Simulation summary

hexagonal lanthanum(III) oxide, Zr substituting for La, in the q = +1 charge state
functional: r2SCAN meta-GGA
remark: such values missed their lab check, which had only other elements
initial-state La 3d binding-energy shift from the perfect crystal (one atom 3.7 Å from the defect's centre, the 3rd highest in value of 3 sorts there): -0.01 eV
initial-state La 3d binding-energy shift from the perfect crystal (mean over 3 atoms 3.7 Å from the defect's centre, the 2nd highest in value of 3 sorts there): 0.08 eV
initial-state La 3d binding-energy shift from the perfect crystal (mean over 2 atoms 3.7 Å from the defect's centre, the highest in value of 3 sorts there): 0.20 eV
initial-state La 3d binding-energy shift from the perfect crystal (mean over 2 atoms 3.8 Å from the defect's centre): 0.26 eV